Computed values

HSE predicts that rhombohedral NaBaCaAgBr₆ (space group R3) (remark: doubtful: it includes the strain energy of another functional's geometry) has a ΔH_mix relative to NaCa₂AgBr₆ (R3) and NaBa₂AgBr₆ (R3) of 3.684 meV per atom.
r²SCAN predicts that trigonal B₃AlAsSb₃ (space group P3m1) has a calculated band-gap energy of 0.0 eV.
SCAN predicts that orthorhombic FeNi₄ (space group Immm) has a density of electronic states g(E) within roughly 0.2 eV on either side of the Fermi level of 0.870 states/eV per atom, a spin polarisation of the electronic states near the Fermi level of -67.25 % and a maximum atom-resolved spin moment of 3.010 μ_B.
GGA-PBEsol gives hexagonal Mo₄ZnSiC₂ (space group P6̄m2) (remark: doubtful: the average over energy may be far from the value at the Fermi level itself, and can even change the other way) a density of electronic states g(E) within roughly 0.2 eV on either side of the Fermi level of 0.467 states/eV per atom.
SG4 gives SnGe4SSe4 (space group R3m) (-3% uniaxial strain along [0001]) (remark: doubtful: it relaxed to a cell whose proportions differ from the given one's by over 8%) an average volume per atom of 21 Å³/atom.
GGA-PBEsol predicts that MgFePt2 (space group P4/mmm) (+1% biaxial strain in the (001) plane) has a net magnetic moment μ of 0.9 μ_B/atom.
GGA-PBEsol gives tetragonal ordered Sr₀.₅Ca₀.₅O (space group I4₁/amd) an E_f of -2.9 eV per atom.
HSE predicts that TiV2RuN2 (space group Imm2) has an E_f of -0.9 eV per atom.
SOGGA gives cubic CaMgAgLa (space group F4̄3m) an average volume per atom of 27 Å³/atom.
HSE predicts that monoclinic Sr₅CaGa₄As₈ (space group C2) has an E_f of -1.0 eV per atom.
OFR2 gives tetragonal MgPt₂In (space group P4/mmm) a density of electronic states g(E) within roughly 0.2 eV on either side of the Fermi level of 0.260 states/eV per atom.
mBEEF gives Si2Se3 (space group R-3m) (on the lattice of Ge2Se3) a density of electronic states g(E) within roughly 0.2 eV on either side of the Fermi level of 0.220 states/eV per atom.
GGA-PBEsol gives rhombohedral GaAlB₂N₄ (space group R3m) a static relative permittivity of 10.
PET-OMAD-S (machine-learned potential) predicts that tetragonal LiRbS (space group P4₂/mmc) has an E_f of -0.8 eV per atom.
r2SCAN0 gives trigonal Al₃NPAs (space group P3m1) a calculated band-gap energy of 1.2 eV.
HSE predicts that orthorhombic Cd₂HgZnSe₂S₂ (space group Pmm2) has a mean nearest-neighbour (NN) distance of sulfur for a coordination number of 4 of 2.523 angstrom.